First-principles data

hafnium zirconate (space group #115), biaxially strained by +0.8% in the (001) plane / DFT-r2SCAN / volume 11 Å³/atom
Zr3TiN2 (space group #6), biaxially strained by -1.2% in the (010) plane / PET-MAD-S 1.6 (machine-learned potential) / volume 15 Å³/atom